HSEsol predicts that a neutral Zn interstitial in Ca2MgZn3 in R-3m (24-atom cell) has an electronic density of states near the Fermi level (within about 0.4 eV) of 0.419 states/eV per atom.

PBEsol predicts that neutral interstitial H in TiMo₈ in I4/mmm (27-atom cell) has an electronic density of states near the Fermi level (within about 0.4 eV) of 0.568 states/eV per atom.